Calculated properties

Calculations on hydroxylated m-HfO2(-111) (2.3 nm⁻² terminal OH, 2.3 nm⁻² bridging OH) with 3.1 nm⁻² adsorbed HCl (in-plane supercell area: 1.31 nm2) with rev-vdW-DF2//r2SCAN+rVV10 (remark: a rebuilt layer, which a real surface needn't reach) yield a change in vacuum level on surface modification, aligned to the potential in the slab interior of 0.51 eV.
Calculations on Si0.5Ge0.5(100)-(2×1) with one H per dimer atom, after Br substitution of 3.3 H per nm² (in-plane supercell area: 1.23 nm2) with RPBE//r2SCAN+rVV10 (remark: one random arrangement of the alloy; r2SCAN+rVV10 missed its lab check on level shifts) yield a change in vacuum level on surface modification, aligned to the potential in the slab interior of 0.55 eV.
Calculations on Si(111), with one H on each top Si atom, after replacing 5.2 H per nm² by Cl (1.15 nm² cell) with HSE06//r2SCAN+rVV10 (remark: r2SCAN+rVV10 missed its lab check on level shifts) yield a change in vacuum level on surface modification, aligned to the potential in the slab interior of 0.97 eV.
Calculations on amorphous InGaZnO4 with 0.9 HCl nm⁻² adsorbed on the clean surface (in-plane supercell area: 1.16 nm2) with r2SCAN+rVV10 (remark: one patch of a glass that a learned potential made) yield a change in vacuum level on surface modification, aligned to the potential in the slab interior of -0.10 eV.
With rev-vdW-DF2//r2SCAN+rVV10, we obtain for HCl-adsorbed rutile TiO2(110) (surface density 0.9 HCl nm⁻², no preadsorbed species) (in-plane supercell area: 1.15 nm2) (remark: sensitive to the slab's thickness) a change in vacuum level on surface modification, aligned to the potential in the slab interior of 0.12 eV.
With HSE06//r2SCAN+rVV10, we obtain for hydroxylated monoclinic ZrO2(-111), with 4.5 bridging OH per nm², after adsorbing 3.0 HF per nm² (1.33 nm² cell) (remark: a rebuilt layer, which a real surface needn't reach) a change in vacuum level on surface modification, aligned to the potential in the slab interior of 0.62 eV.
Calculations on initially bare (100)-oriented MgO after a surface uptake of 2.8 × 10¹⁴ HF/cm² (in-plane supercell area: 1.41 nm2) with HSE06//r2SCAN+rVV10 (remark: a rebuilt layer, which a real surface needn't reach) yield a change in vacuum level on surface modification, aligned to the potential in the slab interior of 0.69 eV.
Calculations on the initially clean β-Si3N4(10-10) surface after adsorption of 1.5 HF molecules per nm² (in-plane supercell area: 1.32 nm2) with RPBE//r2SCAN+rVV10 (remark: a rebuilt layer, which a real surface needn't reach) yield a change in vacuum level on surface modification, aligned to the potential in the slab interior of -0.30 eV.